{"compound": "Au2MgScY", "space_group": "I-4m2, no. 119", "method": "AM05", "remark": "doubtful: it includes the strain energy of another functional's geometry", "E_form [eV/atom]": -0.58}
{"compound": "MoNiAl2", "space_group": "Fm-3m", "system": "+3% biaxial strain in the (001) plane", "method": "DFT-r2SCAN", "remark": "without LO-TO splitting", "top zone-centre optical mode [cm^-1]": 323}
{"compound": "BiCaN", "space_group": "Pmmn, no. 59", "method": "rev-vdW-DF2", "isotropic shear modulus μ (Hill approximation) [GPa]": 17.54, "Hill-averaged Young's modulus [GPa]": 47.12, "Poisson's ratio (Voigt–Reuss–Hill average)": 0.343, "isotropic aggregate VP [km/s]": 3.333, "shear sound speed (polycrystalline) [km/s]": 1.629, "elastic Debye temperature θD [K]": 194.3}
{"compound": "YCu4Zn2", "space_group": "I4/mmm", "system": "+0.75% biaxial strain in the (001) plane", "method": "BLYP", "D(E) averaged from about 0.2 eV below to about 0.2 eV above EF [states/eV per atom]": 0.460}